Computed values

Zr2BrCl3I4 (P1) | HSE06+D3 | mean nearest-neighbor distance dNN(Cl): 2.322 Å
InPbCsBr4Cl2 (C2) | GGA-PBEsol | mean nearest-neighbor distance dNN(Cl): 2.535 Å | mean nearest-neighbor distance dNN(Br): 2.687 Å